Simulation summary

Calculations on monoclinic S4 Sn3 Te4 Zr1 in P2/m, no. 10 with rev-vdW-DF2 yield an enthalpy of formation of -0.52 eV/atom.

With r2SCAN, we obtain for a neutral Si vacancy (4-fold site) in Zr3Ni2Si4 in C2/m (27-atom cell, from the pure elements) a formation energy of 3.20 eV.